Calculated properties

Compound & Case & Theory & Remark & net Mo growth per cycle at 300 °C [atoms/nm²] \\
\hline
molybdenum thermal ALD on the Mo(321) surface by alternating Mo(CO)6 and O2 pulses & doses: 10 Pa for 2 s then 100 Pa for 10 s, with 5 s purges & a mean-field microkinetic model on RPBE//rev-vdW-DF2 (worse than guessing on published processes) & this model missed its lab check; every site acts as a step edge in the model; the model has no sink for the precursor's carbon, so any that stays limits growth; saturation is unsure, as dense layers rebuild the surface; unlimited, CVD-like growth from an endless supply of gas, with solid Mo2C favoured; the outcome rests on a by-product's vapour pressure, which is very unsure & 11000 \\